DFT results

Crystal  System  Theory  Remark  Thermochemical threshold at 0 K [eV]
dissociative ionization of gaseous AlCl2(NCO) to AlCl2⁺ + NCO + 2e⁻ by electron impact  -  PBE0-D3(BJ)//ωB97X-D3(BJ)  not checked against measurements  12.97
RhHCl + Cl⁻ channel of DEA to gaseous RhHCl2  -  CCSD(T)//ωB97X-D3(BJ)  not checked against measurements; a ground state's spin is unsure  -0.56
the gas-phase ion-pair formation e⁻ + Co(C2H4) → Co⁻ + C2H4⁺ + e⁻  -  B2GP-PLYP-D3(BJ)//ωB97X-D3(BJ)  not checked against measurements; a ground state's spin is unsure  9.53
gas-phase dissociative ionization e⁻ + Mo(NtBu)(NMe2)2 → Mo(NMe2)2⁺ + NtBu + 2 e⁻  -  B2GP-PLYP-D3(BJ)//ωB97X-D3(BJ)  not checked against measurements; a ground state's spin is unsure  10.87
process e⁻ + Bi(SH)2 → Bi(SH)⁻ + SH (DEA, gas phase)  -  PBE0-D3(BJ)//ωB97X-D3(BJ)  not checked against measurements  0.64
gas-phase ion-pair formation e⁻ + Ti(NMe2)(OH)3 → Ti(NMe2)(OH)2⁺ + OH⁻ + e⁻  -  ωB97M-V//ωB97X-D3(BJ)  not checked against measurements  9.38
gas-phase EI fragmentation PdCl2 + e⁻ → [PdCl]⁺ + Cl + 2e⁻  -  PBE0-D3(BJ)//ωB97X-D3(BJ)  not checked against measurements  12.04
the gas-phase ion-pair formation e⁻ + CoCp → Co⁺ + Cp⁻ + e⁻  -  PBE0-D3(BJ)//ωB97X-D3(BJ)  not checked against measurements  8.72
gas-phase dissociative ionization e⁻ + AlF3(py) → AlF2(py)⁺ + F + 2 e⁻  py: pyridine  B2GP-PLYP-D3(BJ)//ωB97X-D3(BJ)  not checked against measurements  12.65
the gas-phase ion-pair formation e⁻ + NiCpH → NiCp⁺ + H⁻ + e⁻  -  r2SCAN-D4//ωB97X-D3(BJ)  not checked against measurements  9.06
gas-phase dissociative electron attachment e⁻ + EtCOOH → CH3CH2CO⁻ + OH  parent molecule: propionic acid  CCSD(T)//ωB97X-D3(BJ)  not checked against measurements  4.21
gas-phase EI fragmentation InCl2(OH) + e⁻ → [InCl(OH)]⁺ + Cl + 2e⁻  -  ωB97M-V//ωB97X-D3(BJ)  not checked against measurements  11.64
the gas-phase dissociative electron attachment e⁻ + In(allyl)Me → In(allyl)⁻ + CH3  -  ωB97M-V//ωB97X-D3(BJ)  not checked against measurements  0.71
gas-phase dissociative electron attachment e⁻ + Fe(CO)3(CNMe) → Fe(CO)2(CNMe)⁻ + CO  CNMe: methyl isocyanide  PBE0-D3(BJ)//ωB97X-D3(BJ)  not checked against measurements; the double hybrid and the other functionals disagree; a ground state's spin is unsure  0.24
the gas-phase dissociative ionization e⁻ + PtBr(CO)2 → Pt(CO)2⁺ + Br + 2 e⁻  -  PBE0-D3(BJ)//ωB97X-D3(BJ)  not checked against measurements  10.74
gas-phase dissociative electron attachment e⁻ + Al(iBu)Cl2 → AlCl2⁻ + iBu  -  r2SCAN-D4//ωB97X-D3(BJ)  not checked against measurements  1.03
gas-phase dissociative ionization e⁻ + Ta(O)H(OiPr)2 → TaO(OiPr)2 + H⁺ + 2 e⁻  -  B2GP-PLYP-D3(BJ)//ωB97X-D3(BJ)  not checked against measurements  17.03
dissociative electron attachment to gas-phase RuFCl3 yielding RuCl3⁻ + F  -  r2SCAN-D4//ωB97X-D3(BJ)  not checked against measurements; a ground state's spin is unsure  -0.01
reaction SeO2F(g) + e⁻ → SeO2⁺(g) + F⁻(g) + e⁻  -  CCSD(T)//ωB97X-D3(BJ)  not checked against measurements  10.07
gas-phase dissociative ionization e⁻ + TiMe4 → TiMe3⁺ + CH3 + 2 e⁻  -  ωB97M-V//ωB97X-D3(BJ)  not checked against measurements  9.59
the gas-phase dissociative ionization e⁻ + GaMe2(iBu) → GaMe(iBu)⁺ + CH3 + 2 e⁻  -  PBE0-D3(BJ)//ωB97X-D3(BJ)  not checked against measurements  8.74
reaction WF5(OH)(g) + e⁻ → WF4(OH)⁺(g) + F⁻(g) + e⁻  -  PBE0-D3(BJ)//ωB97X-D3(BJ)  not checked against measurements  9.95
the gas-phase dissociative electron attachment e⁻ + ReO2Br → ReO2⁻ + Br  -  ωB97M-V//ωB97X-D3(BJ)  not checked against measurements  1.47
InH(PH3) + H⁻ channel of DEA to gaseous InH2(PH3)  -  B2GP-PLYP-D3(BJ)//ωB97X-D3(BJ)  not checked against measurements  0.94